Simulation summary

| Compound | Space group | Functional | Plasma frequency [eV] | Rms Fermi velocity [×10⁵ m/s] | Resistivity times mean free path [×10⁻¹⁶ Ω m²] | Lowest plasma frequency [eV] | Highest plasma frequency [eV] | Resistivity times mean free path along best axis [×10⁻¹⁶ Ω m²] |
|---|---|---|---|---|---|---|---|---|
| Y2PtGe3 | Fmmm | r²SCAN | 3.32 | 4.55 | 21.2 | 2.89 | 3.54 | 18.2 |